Simulation summary

According to r2SCAN, Sn$_{6}$Au$_{3}$Pd (space group P3m1) (remark: metallic, and in good metals electrons carry most of the heat) has a ratio of bulk modulus to shear modulus of 4.72, a longitudinal speed of sound of 3.27 km/s, a shear wave velocity of 1.33 km/s, a Debye sound velocity v$_{D}$ of 1.51 km/s, a Debye temperature (Θ$_{D}$) of 156 K and a minimum phonon thermal conductivity of 0.40 W/m·K.

According to r2SCAN+U, MgFeO$_{5}$P (space group Cc) has a ratio of bulk modulus to shear modulus of 1.93, a longitudinal speed of sound of 7.55 km/s, a shear wave velocity of 4.18 km/s, a Debye sound velocity v$_{D}$ of 4.65 km/s, a Debye temperature (Θ$_{D}$) of 623 K and a minimum phonon thermal conductivity of 1.8 W/m·K.

At the r2SCAN level, ZnPd$_{2}$CoSc$_{4}$ (space group R$\bar{3}$m) (remark: metallic, and in good metals electrons carry most of the heat) shows a ratio of bulk modulus to shear modulus of 2.49, a longitudinal speed of sound of 5.13 km/s, a shear wave velocity of 2.62 km/s, a Debye sound velocity v$_{D}$ of 2.94 km/s, a Debye temperature (Θ$_{D}$) of 336 K and a minimum phonon thermal conductivity of 0.85 W/m·K.

At the r2SCAN level, tetragonal Y$_{2}$MnNi$_{4}$P$_{3}$ (space group P$\bar{4}$m2) (remark: metallic, and in good metals electrons carry most of the heat) shows a ratio of bulk modulus to shear modulus of 2.15, a longitudinal speed of sound of 6.07 km/s, a shear wave velocity of 3.25 km/s, a Debye sound velocity v$_{D}$ of 3.63 km/s, a Debye temperature (Θ$_{D}$) of 445 K and a minimum phonon thermal conductivity of 1.2 W/m·K.

At the r2SCAN+rVV10 level, Sn$_{2}$Tl$_{2}$S$_{5}$ (space group C2/c) shows a ratio of bulk modulus to shear modulus of 2.29, a longitudinal speed of sound of 3.11 km/s, a shear wave velocity of 1.63 km/s, a Debye sound velocity v$_{D}$ of 1.82 km/s, a Debye temperature (Θ$_{D}$) of 183 K and a minimum phonon thermal conductivity of 0.40 W/m·K.

At the r2SCAN level, ZnNa$_{2}$Ge (space group Cmcm) (remark: metallic, and in good metals electrons carry most of the heat) shows a ratio of bulk modulus to shear modulus of 1.42, a longitudinal speed of sound of 3.93 km/s, a shear wave velocity of 2.36 km/s, a Debye sound velocity v$_{D}$ of 2.61 km/s, a Debye temperature (Θ$_{D}$) of 274 K and a minimum phonon thermal conductivity of 0.60 W/m·K.

According to r2SCAN, VLuO$_{4}$ (space group Cmcm) has a ratio of bulk modulus to shear modulus of 1.90, a longitudinal speed of sound of 4.94 km/s, a shear wave velocity of 2.75 km/s, a Debye sound velocity v$_{D}$ of 3.06 km/s, a Debye temperature (Θ$_{D}$) of 376 K and a minimum phonon thermal conductivity of 0.99 W/m·K.

According to r2SCAN, SnAg$_{6}$Ba$_{12}$ (space group Im$\bar{3}$) (remark: metallic, and in good metals electrons carry most of the heat) has a ratio of bulk modulus to shear modulus of 1.87, a longitudinal speed of sound of 2.34 km/s, a shear wave velocity of 1.31 km/s, a Debye sound velocity v$_{D}$ of 1.46 km/s, a Debye temperature (Θ$_{D}$) of 125 K and a minimum phonon thermal conductivity of 0.23 W/m·K.